First-principles data

crystal & symmetry & case & functional & remark & energy of substitution [eV] \\
\hline
Sn2SiGe3 & P3m1 & Sb_Ge (next to 1 Si and 3 Sn), 1-in-12 replacement & PET-MAD-S 1.6 (machine-learned potential) & - & 0.42 \\
Pt2Si (diplatinum silicide) & I4/mmm & Ir_Pt, 1-in-16 replacement & PET-OMat-S (machine-learned potential) & - & -0.07 \\
Ti8C5 & R-3m & O_C (site 3 of 3), 1-in-10 replacement & SevenNet-l3i5 (machine-learned potential) & - & -2.73 \\
In3Al2As5 & R3m & Hg substituting for In (site 2 of 3), 1 in 12 & r²SCAN+rVV10 & doubtful: it includes the strain energy of another functional's geometry & 1.42 \\